Simulation summary

trimolybdenum silicide (Mo3Si) (space group No. 223), Co-on-Si substitution; r²SCAN (remark: not checked against measurements); defect formation energy of dissolved Co, chemical potentials fixed by bulk Co and bulk Si 1.68 eV
an extra Co atom in densified amorphous SiO2, charge +3, Fermi level at mid-gap, mean over cells' lowest sites; r²SCAN (remark: not checked against measurements; the glass is a bond-switching model; charge or spin leaves the guest in some cells); dissolution energy relative to bulk Co 7.61 eV; solution energy relative to a free cobalt atom 2.98 eV
niobium disilicide (NbSi2) (space group No. 180), Zn-on-Si substitution, chemical-potential range limited by precipitation of the pure elements or by vacancies forming spontaneously, without other compounds as competing phases; optB86b-vdW on r2SCAN geometries (remark: not checked against measurements); heat of solution of bulk zinc at the Nb-rich limit 0.04 eV; heat of solution of bulk zinc at the Si-rich limit 0.83 eV
nickel monoaluminide (NiAl) (space group No. 221), Sb-on-Ni substitution, chemical-potential range limited by precipitation of the pure elements or by vacancies forming spontaneously, without other compounds as competing phases; r²SCAN (remark: not checked against measurements; may not be converged with the cell's size); heat of solution of bulk antimony at the Ni-rich limit 4.28 eV; heat of solution of bulk antimony at the Al-rich limit 3.22 eV